Compound; Space group; Case; Functional; Remark; eQV_zz/h at the ¹⁷O nucleus [MHz]; Voronoi atomic spin population ρ [electrons]
beta-Ga2O3; C2/m; N_O–Sn_Ga pair, charge +1, spin 1/2, on the Ga site with 6 O at a mean 2.00 Å and the O site with 3 Ga at a mean 1.87 Å, about Cs symmetry, nucleus: O with 3 Ga at 1.85 to 1.98 Å, 2.66 Å from the atom with the most spin; r2SCAN on HSE06 geometries; -; 4.91; 0.070
α-Al2O3; R-3c; Os_Al defect, charge +1, spin 1, about C1 symmetry, nucleus: O with 3 Al at 1.88 to 2.07 Å and 1 Os at 2.00 Å, 2.0 Å from the atom with the most spin; r2SCAN on HSE06 geometries; not fully relaxed; -3.12; 0.055
monoclinic HfO2; P2_1/c; Sc_Hf–W_Hf pair, charge -1, spin 1, about C1 symmetry, nucleus: O with 3 Hf at 2.13 to 2.26 Å and 1 W at 2.16 Å, 2.16 Å from the atom with the most spin; r2SCAN on HSE06 geometries; -; -1.84; 0.056
monoclinic ZrO2; -; Al_Zr–N_O pair, charge +1, spin 1/2, on the O site with 3 Zr at a mean 2.09 Å, about C1 symmetry, nucleus: O with 3 Zr at 2.03 to 2.19 Å, 2.84 Å from the atom with the most spin; r2SCAN on HSE06 geometries; this charge is never the stable one; 0.62; 0.020
HfZrO4; Pc; La_Zr–N_O pair, polar orthorhombic phase, Hf and Zr in alternate (001) planes, charge +1, spin 1/2, on the O site with 2 Hf and 2 Zr at a mean 2.19 Å, about C1 symmetry, nucleus: O with 2 Zr at 2.12 to 2.27 Å and 2 Hf at 2.13 to 2.36 Å, 2.67 Å from the atom with the most spin; r2SCAN on HSE06 geometries; -; -1.22; 0.015